Formula, Symmetry, Theory, Remark, ΔH_f [eV/atom], measured
AgCu4NiBi2, Pm, SCAN, doubtful: it includes the strain energy of another functional's geometry, 0.19, -
Co2AgCu2In, P3m1, MS-B86bl, doubtful: it includes the strain energy of another functional's geometry, 0.25, -
SrAl2SnO6, P4/mmm, r²SCAN, -, -2.54, -
Ti2NbMn3, P4/mmm, PET-OMat-S (machine-learned potential), -, -0.25, -
RbRuO3, R-3m, SevenNet-l3i5 (machine-learned potential), -, -1.13, -
rock-salt HgSe, Fm-3m, PBEsol, -, -0.12, "HgSe (sphalerite, F-43m): formation enthalpy = -58.6 kJ/mol"
Pt3Pd4Sn, C2/m, PET-OMat-S (machine-learned potential), -, -0.24, -
Mg4Pt2PdAg, R-3m, SOGGA11, -, -0.67, -
Nb2MnIn, P4/mmm, revTPSS, doubtful: it includes the strain energy of another functional's geometry, -0.02, -
Ga5AlSb3As3, P3m1, HSE06, doubtful: it includes the strain energy of another functional's geometry, -0.33, -
Pb2CdSeTe2, I4/mmm, OFR2, doubtful: it includes the strain energy of another functional's geometry, -0.43, -
Cs2UO4, Cmmm, MS-PBEl, -, -2.48, "Cs2UO4 (I4/mmm): formation enthalpy = -461 kcal/mol, or -2.856 eV/atom (298 K)"